{"compound": "rearranged configuration of F-bearing a-HfO2 after HF adsorption at 1.7 molecules/nm²", "system": "reaction HF(g) → HF(surface, split or whole), simulation cell with a 1.20 nm² cross-section parallel to the surface", "method": "RPBE//r2SCAN+rVV10", "remark": "not checked against measurements; a rebuilt layer, which a real surface needn't reach; one patch of a glass that a learned potential made", "mean reaction energy (from zero up to this coverage) [eV]": -0.79, "mean reaction energy (from 0.8 per nm² up to this coverage) [eV]": -1.26}
{"compound": "Ru(0001) slab, initially bare, with Br surface coverage of 15.9 atoms per square nanometre", "system": "reaction 1/2 Br2(g) → Br(surface), simulation cell with a 0.76 nm² cross-section parallel to the surface", "method": "r2SCAN+rVV10", "remark": "this method missed its lab check; a rebuilt layer, which a real surface needn't reach", "mean reaction energy (from zero up to this coverage) [eV]": -1.29, "mean reaction energy (from 11.9 per nm² up to this coverage) [eV]": -0.32}
{"compound": "InGaZnO4 (amorphous, initially clean) + 15.5 H(ads) per nm²", "system": "reaction 1/2 H2(g) → H(surface), simulation cell with a 1.16 nm² cross-section parallel to the surface", "method": "rev-vdW-DF2//r2SCAN+rVV10", "remark": "not checked against measurements; a rebuilt layer, which a real surface needn't reach; electrons probably enter the slab's conduction band, so it's sensitive to the cell and method; one patch of a glass that a learned potential made", "mean reaction energy (from zero up to this coverage) [eV]": -0.30, "mean reaction energy (from 12.0 per nm² up to this coverage) [eV]": -0.05}
{"compound": "Al(100) slab, initially bare, with O surface coverage of 25.1 atoms per square nanometre", "system": "reaction 1/2 O2(g) → O(surface), simulation cell with a 1.27 nm² cross-section parallel to the surface", "method": "r2SCAN+rVV10", "remark": "this method missed its lab check; a rebuilt layer, which a real surface needn't reach", "mean reaction energy (from zero up to this coverage) [eV]": -5.24, "mean reaction energy (from 18.9 per nm² up to this coverage) [eV]": -5.49}
{"compound": "hydroxylated bixbyite In2O3(111), with 3.4 bridging OH per nm², after replacing 0.6 OH per nm² by Cl", "system": "reaction OH(surface) + HCl(g) → Cl(surface) + H2O(g), 1.78 nm² cell", "method": "HSE06//r2SCAN+rVV10", "remark": "not checked against measurements", "mean reaction energy (from zero up to this coverage) [eV]": -1.04}
{"compound": "initially bare Si(100), with buckled dimers (p(2×2)), after adsorbing 8.5 Cl per nm²", "system": "reaction 1/2 Cl2(g) → Cl(surface), 1.18 nm² cell", "method": "r2SCAN+rVV10", "remark": "this method missed its lab check on metals; a rebuilt layer, which a real surface needn't reach", "mean reaction energy (from zero up to this coverage) [eV]": -2.47, "mean reaction energy (from 6.8 per nm² up to this coverage) [eV]": -0.96}
{"compound": "initially bare monoclinic ZrO2 (-111) surface after exchanging 0.8 O nm⁻² for 2 Br apiece", "system": "reaction O(surface) + 2 HBr(g) → 2 Br(surface) + H2O(g), simulation cell with a 1.33 nm² cross-section parallel to the surface", "method": "r2SCAN+rVV10", "remark": "not checked against measurements", "mean reaction energy (from zero up to this coverage) [eV]": -2.54}
{"compound": "rearranged form of bare C54-TiSi2(001), after adsorbing 7.7 Cl per nm²", "system": "reaction Cl(g) → Cl(surface), simulation cell with a 1.57 nm² cross-section parallel to the surface", "method": "rev-vdW-DF2//r2SCAN+rVV10", "remark": "not checked against measurements; a rebuilt layer, which a real surface needn't reach", "mean reaction energy (from zero up to this coverage) [eV]": -3.76}
{"compound": "hydroxylated (0001) surface of wurtzite ZnO with 5.6 nm⁻² bridging OH, after Cl-for-OH exchange of 3.7 nm⁻²", "system": "reaction OH(surface) + HCl(g) → Cl(surface) + H2O(g), simulation cell with a 1.08 nm² cross-section parallel to the surface", "method": "r2SCAN+rVV10", "remark": "not checked against measurements; the polar slab has an unscreened field", "mean reaction energy (from zero up to this coverage) [eV]": -1.06, "mean reaction energy (from 1.9 per nm² up to this coverage) [eV]": -0.97}
{"compound": "Mo(110) slab, initially bare, with Br surface coverage of 1.2 atoms per square nanometre", "system": "reaction Br(g) → Br(surface), simulation cell with a 0.84 nm² cross-section parallel to the surface", "method": "r2SCAN+rVV10", "remark": "this method missed its lab check", "mean reaction energy (from zero up to this coverage) [eV]": -4.25}
{"compound": "α-quartz SiO2(0001) terminated by 9.7 geminal silanols per nm², after OH → F exchange of 6.3 per nm²", "system": "reaction OH(surface) + HF(g) → F(surface) + H2O(g), simulation cell with a 1.44 nm² cross-section parallel to the surface", "method": "HSE06//r2SCAN+rVV10", "remark": "not checked against measurements", "mean reaction energy (from zero up to this coverage) [eV]": -0.22, "mean reaction energy (from 3.5 per nm² up to this coverage) [eV]": -0.24}
{"compound": "NiAl(110) slab, initially bare, with F surface coverage of 17.3 atoms per square nanometre", "system": "reaction F(g) → F(surface), simulation cell with a 0.92 nm² cross-section parallel to the surface", "method": "RPBE//r2SCAN+rVV10", "remark": "r2SCAN+rVV10 missed its lab check; a rebuilt layer, which a real surface needn't reach", "mean reaction energy (from zero up to this coverage) [eV]": -4.84}